hexagonal AuSn (#194), structure type NiAs, tensile axis ∥ [0001], other σ_ij = 0 by PBEsol -> true tensile stress (at 10% tensile strain) 4.31 GPa
Si (Fd-3m), ordered alloy with N on 1 of 16 Si sites, neutral Si15N cell of symmetry R3m, in tension along [111], other stresses relaxed by RPBE (remark: the cell distorts with no load, and only one orientation of that was followed) -> true tensile stress (at 15% tensile strain) 14.6 GPa, true tensile stress (at 17.5% tensile strain) 14.7 GPa, true tensile stress (at 18.8% tensile strain) 14.6 GPa, true tensile stress (at 20% tensile strain) 13.9 GPa
hexagonal cobalt metal (Co) (#194), relaxed [0001] tensile loading at a fixed hydrostatic pressure of 4 GPa, with the pressurized crystal as the stress and strain reference by PBEsol -> true tensile stress (at 1% tensile strain) 4.28 GPa, true tensile stress (at 2.5% tensile strain) 10.2 GPa, true tensile stress (at 5% tensile strain) 18.8 GPa, true tensile stress (at 7.5% tensile strain) 25.7 GPa, true tensile stress (at 10% tensile strain) 31.5 GPa
elemental ruthenium (Ru) (#194), ordered alloy with Zn substituting for 1 of 16 Ru atoms, neutral Ru15Zn supercell, space group P-6m2, uniaxial tension along [0001], all other stress components relaxed by PBEsol -> true tensile stress (at 1% tensile strain) 5.02 GPa, true tensile stress (at 2.5% tensile strain) 11.9 GPa, true tensile stress (at 5% tensile strain) 21.8 GPa, true tensile stress (at 7.5% tensile strain) 29.4 GPa, true tensile stress (at 10% tensile strain) 33.0 GPa, true tensile stress (at 12.5% tensile strain) 34.1 GPa
hexagonal carborundum (SiC) (#186), hexagonal wurtzite, tensile loading parallel to [2-1-10], cell otherwise free to deform by RPBE -> true tensile stress (at 15% tensile strain) 45.9 GPa, true tensile stress (at 17.5% tensile strain) 49.5 GPa, true tensile stress (at 20% tensile strain) 52.2 GPa, true tensile stress (at 22.5% tensile strain) 54.0 GPa, true tensile stress (at 25% tensile strain) 55.2 GPa, true tensile stress (at 27.5% tensile strain) 55.4 GPa
cubic hafnium(III) nitride (HfN) (#225), under [110] uniaxial tensile stress by r2SCAN (remark: past the first instability in r2SCAN) -> true tensile stress (at 35% tensile strain) 47.9 GPa, true tensile stress (at 37.5% tensile strain) 47.8 GPa, true tensile stress (at 40% tensile strain) 47.5 GPa, true tensile stress (at 42.5% tensile strain) 47.0 GPa, true tensile stress (at 45% tensile strain) 46.0 GPa
trigonal stannic sulfide (SnS2) (#164), 1T, uniaxial stress, tensile along [2-1-10], other stress components fully relaxed by rev-vdW-DF2 -> true tensile stress (at 15% tensile strain) 9.05 GPa
tetragonal tantalum trialuminide (TaAl3) (#139), D0₂₂, ideal tension in [101], relaxed transverse and shear stresses by RPBE -> true tensile stress (at 15% tensile strain) 17.4 GPa, true tensile stress (at 17.5% tensile strain) 17.0 GPa
tetragonal diplatinum silicide (Pt2Si) (#139), under [001] uniaxial tensile stress by r2SCAN (remark: past the first instability in r2SCAN) -> true tensile stress (at 32.5% tensile strain) 34.5 GPa, true tensile stress (at 35% tensile strain) 35.0 GPa, true tensile stress (at 37.5% tensile strain) 35.2 GPa, true tensile stress (at 40% tensile strain) 35.3 GPa, true tensile stress (at 42.5% tensile strain) 35.2 GPa, true tensile stress (at 45% tensile strain) 34.9 GPa
cubic trimolybdenum silicide (Mo3Si) (#223), structure type Cr3Si, tensile axis ∥ [100], other σ_ij = 0 by RPBE (remark: past the first instability in r2SCAN) -> true tensile stress (at 20% tensile strain) 34.4 GPa, true tensile stress (at 22.5% tensile strain) 35.2 GPa, true tensile stress (at 25% tensile strain) 35.7 GPa, true tensile stress (at 27.5% tensile strain) 36.0 GPa, true tensile stress (at 30% tensile strain) 36.1 GPa, true tensile stress (at 32.5% tensile strain) 36.2 GPa
aluminium nitride (AlN) (#186), ordered alloy with Bi substituting for 1 of 8 N atoms, wurtzite, charge-neutral Al8N7Bi supercell, space group P3m1, uniaxial tension along [0001], other stress components relaxed by PBEsol -> true tensile stress (at 10% tensile strain) 19.9 GPa
TiN (Fm-3m), ordered alloy with Co on 1 of 8 Ti sites, neutral Ti7CoN8 cell of symmetry Fm-3m, in tension along [100], other stresses relaxed by PBEsol -> true tensile stress (at 12.5% tensile strain) 30.7 GPa, true tensile stress (at 13.1% tensile strain) 30.5 GPa, true tensile stress (at 13.8% tensile strain) 26.0 GPa, true tensile stress (at 15% tensile strain) 27.1 GPa